PBEsol gives the intermetallic CoCuInBi(010) surface (Pmc21) (d_slab = 11.0 Å) a surface energy of 0.59 J/m². HSE06+D3(BJ) gives Si substituting for Ti in 1T-TiS2 (P-3m1) (1 in 9) a substitution energy of 2.93 eV. PBEsol predicts that a (100) slab of vanadium cobalt germanide (VCoGe) (Pnma) (d_slab = 6.0 Å) has a density of states within about 0.2 eV of the Fermi level of 0.848 states/eV per atom. r²SCAN+rVV10 predicts that a neutral Te vacancy in CsCrTe2 (R-3m) (28-atom cell) has a net spin moment of the cell of 23 μB and a largest spin moment on one atom of 3.715 μB. EV93 predicts that Cu substituting for Ni in Ni2HfGe2 (I4/mmm) (25% Cu) has a density of states within about 0.4 eV of the Fermi level of 0.474 states/eV per atom. r2SCAN gives S incorporated on the F sublattice (S_F) in a sheet of UO2F2 (1 out of 14) a substitution energy of 5.71 eV. r2SCAN gives neutral antisite Cr on the S sublattice (Cr_S) (next to 2 Cr, 1 Ga and 1 Mn) in manganese chromium gallium sulfide (Mn2Cr3GaS8) (R-3m) (28-atom supercell, referenced to the pure elements) (remark: doubtful: it includes the strain energy of another functional's geometry) a formation energy of 5.31 eV. HSE06 gives P incorporated on the Sb sublattice (P_Sb) in hafnium vanadium tin antimonide (Hf10VSnSb4) (C2) (1 out of 8) a substitution energy of -0.59 eV. AM05 gives the intermetallic Sc3Mo4(100) surface (I4/mmm) (d_slab = 7.9 Å) (remark: doubtful: it includes the strain energy of another functional's geometry) a surface energy of 2.39 J/m². PET-OMAD-S (machine-learned potential) gives a (001) slab of potassium thallium chloride (K2TlCl3) (Immm) (d_slab = 6.7 Å) a surface energy of 0.27 J/m². r2SCAN gives Hf2Co4Ga3 (C2/m) a volume of 13.9 Å³ per atom. WC predicts that La6CO5 (C2/m) (remark: doubtful: it includes the strain energy of another functional's geometry) has a formation energy of -2.57 eV per atom.